Simulation summary

[r²SCAN+rVV10] amorphous SiO2 with 4.1 OH/nm², tricarbonyl(2,3-dimethylbutadiene)ruthenium adsorbed on a full inhibitor layer of trimethoxy(propyl)silane (bound by Si(nPr)(OMe)3 + H* → SiC5H13O2* + CH4O; 2.8 per nm²), less one molecule per cell,, supercell area of 1.45 nm² (remark: one patch of a glass that a learned potential made; the slab has a lower form): shortest adsorbate–surface H–O distance (H of the adsorbate, O of the surface) = 2.32 Å, h(Ru) of the precursor above the uppermost heavy atom of the unperturbed layer = 0.3 Å, Q_Bader(adsorbate) = -0.01 e